First-principles data

compound & symmetry & system & method & remark & oxygen-17 hyperfine interaction tensor eigenvalue closest to zero [MHz] & ¹⁷O HFC principal value Aii (second largest in magnitude) [MHz] & ¹⁷O A-tensor eigenvalue of largest magnitude [MHz] & core contribution to the ¹⁷O Fermi contact term [MHz] \\
\hline
monoclinic HfO2 & P2_1/c, no. 14 & defect pair of calcium incorporated on the hafnium sublattice and sulfur incorporated on the oxygen sublattice (Ca_Hf–S_O), charge -1, spin 1/2, on the O site with 3 Hf at a mean 2.08 Å, about C1 symmetry, nucleus: O with 2 Hf at 1.97 to 2.03 Å and 1 Ca at 2.22 Å, 3.11 Å from the atom with the most spin & HSE & this charge is never the stable one & -2.99 & -3.06 & -11.2 & 2.04 \\